DFT results

At the HSEsol level, the (100) surface of NiCu [Pnma] (10.5 Å film) (remark: doubtful) shows an E<sub>vac</sub> − E<sub>F</sub> of 4.47 eV.
According to r2SCAN, the Ag3 As2 Ca3 Sb1(10-10) surface [P-62m] (12.5 Å film) has an E<sub>vac</sub> − E<sub>F</sub> of 2.23 eV.